Computed values

Compound & Space group & Theory & Density of states within about 0.4 eV of the Fermi level [states/eV per atom] \\
\hline
AsS$_{2}$Se$_{13}$Sn$_{6}$Ti$_{2}$ & #8 & r2SCAN+D3(BJ) & 0.223 \\